First-principles data

Hf3ZrRh2 (P4mm), Nb substituting for Zr, 1 in 4 | hybrid DFT (HSE06) | energy of substitution: 0.37 eV
monoclinic Ca3MgMo4O16 (calcium magnesium molybdenum oxide) (C2, monoclinic) | DFT (r2SCAN) (remark: doubtful) | hole eff. mass (directional harmonic avg.): 3.734 m_e
tetragonal Mg-Hf-Ni compound Mg3HfNi4 (P4/mmm, tetragonal) | DFT-PBEsol (remark: without LO-TO splitting) | highest-frequency Γ mode without LO–TO splitting: 339 1/cm
B2 VRu (Pm-3m, cubic), Ge incorporated on the vanadium sublattice, 25% Ge | mBEEF (remark: doubtful: the cells may be in different spin or electronic states, so their differences needn't come from the stated change) | DOS within ~0.4 eV of EF: 0.710 states/eV per atom
tetragonal Mg-Rh-Zn compound MgRhZn (I4mm, tetragonal), Li incorporated on the Mg sublattice, 1 in 9 | hybrid DFT (HSE06) (remark: doubtful: it includes the strain energy of another functional's geometry) | energy of substitution: 0.38 eV
tetragonal Al2S2Se (I41md, tetragonal), neutral S vacancy, 40-atom cell | DFT (r2SCAN) | calculated largest eigenvalue gap in the neighborhood of the Fermi level: 2.435 eV | calculated E_LUMO − E_HOMO: 2.435 eV
(110)-oriented tetragonal Ti-Ru-Ni-Al compound Ti2RuNi2Al5 surface (P4/mmm, tetragonal), 6.2 Å film | DFT (r2SCAN) | DOS within ~0.2 eV of EF: 0.706 states/eV per atom
tetragonal Mg3Si2 (magnesium silicide) (P4/mbm, tetragonal), Al incorporated on the Si sublattice, 1 in 16 | DFT (r2SCAN) | a-axis lattice constant: 6.919 Å | unit cell dimension c: 4.006 Å | avg. dopant–NN distance: 2.390 Å | change in average atomic volume: 0.771 %